Computed values

hydroxylated monoclinic HfO2(-111), with 2.3 terminal OH and 2.3 bridging OH per nm², reaction Ru(tmm)(CO)3 → Ru(tmm)(CO)2* + CO (Ru(tmm)(CO)3 = tricarbonyl(trimethylenemethane)ruthenium) at a full inhibitor layer of (dimethylamino)trimethylsilane (bound by SiMe3(NMe2) + H* → SiC3H9* + C2H7N; 3.1 per nm²), less one molecule per cell,, 1.31 nm² cell
functional: rev-vdW-DF2//r2SCAN+rVV10
remark: not checked against measurements; the reference layer relaxed to a lower form
transition-state energy (relative to the separated reactants): 2.11 eV
activation barrier (from the adsorbed state): 2.42 eV
shift of the transition-state energy by the inhibitor (inhibited less uninhibited surface, each at its best site): 1.31 eV
reaction energy (from the separated reactants to the adsorbed products): 1.94 eV
reaction energy (from the separated reactants to the separated products): 1.95 eV

amorphous SiO2 surface with an OH density of 4.1 nm⁻², reaction Ru(tmm)(CO)3 → Ru(tmm)(CO)2* + CO (Ru(tmm)(CO)3 = tricarbonyl(trimethylenemethane)ruthenium) at a full inhibitor layer of (dimethylamino)dimethyl(3,3,3-trifluoropropyl)silane (bound by SiMe2(C2H4CF3)(NMe2) + H* → SiC5H10F3* + C2H7N; 2.1 per nm²), less one molecule per cell,, supercell area of 1.45 nm²
functional: optB88-vdW//r2SCAN+rVV10
remark: not checked against measurements; one patch of a glass that a learned potential made; the slab has a lower form
transition-state energy (relative to the separated reactants): 0.85 eV
activation barrier (from the adsorbed state): 1.78 eV
shift of the transition-state energy by the inhibitor (inhibited less uninhibited surface, each at its best site): 0.15 eV
reaction energy (from the separated reactants to the adsorbed products): 0.69 eV
reaction energy (from the separated reactants to the separated products): 0.82 eV

pristine Cu(111), reaction [C4H9S]* + Cu(hfac)2 → hfac* + [C4H9S]Cu(hfac) (Cu(hfac)2 = bis(hexafluoroacetylacetonato)copper) at a full inhibitor layer of butanethiol (bound by BuSH → C4H9S* + ½ H2; 6.1 per nm²), less one molecule per cell,, supercell area of 1.48 nm²
functional: rev-vdW-DF2//r2SCAN+rVV10
remark: not checked against measurements; a surface atom is drawn up, over an unknown barrier; from a constrained structure, not a true saddle
transition-state energy (relative to the separated reactants): 1.44 eV

pristine W(110), reaction MoO2(acac)2 → MoO(acac)2* + O* (MoO2(acac)2 = bis(acetylacetonato)dioxomolybdenum) at a full inhibitor layer of aniline (bound by aniline → C6H6N* + ½ H2; 2.7 per nm²), supercell area of 1.48 nm²
functional: rev-vdW-DF2//r2SCAN+rVV10
remark: not checked against measurements; a higher saddle may lie on the way; from a constrained structure, not a true saddle
transition-state energy (relative to the separated reactants): -1.73 eV
activation barrier (from the adsorbed state): 0.55 eV
shift of the transition-state energy by the inhibitor (inhibited less uninhibited surface, each at its best site): 3.77 eV